Formula & Symmetry & Case & Functional & Remark & Result \\
\hline
IrAl & Pm-3m & free-standing 0.8 nm diameter [110] nanowire, 16 atoms per repeat, as Al8Ir8 & RPBE on rescaled r²SCAN geometries & not checked against measurements & formation energy per atom relative to the parent bulk crystal at 0 K 1.014 eV atom⁻¹; excess energy per unit nominal surface area at 0 K 2.37 J/m2 \\
NiAl & Pm-3m & free-standing (100) slab, 3 nm thick,, 21 atomic layers, both faces Al-terminated & PBEsol on rescaled r²SCAN geometries & not checked against measurements & energy per atom relative to the bulk crystal at 0 K (excess atoms referenced to Al metal) 0.074 eV atom⁻¹; excess energy per unit nominal surface area at 0 K with metallic aluminum as the reference for surplus atoms 1.52 J/m2 \\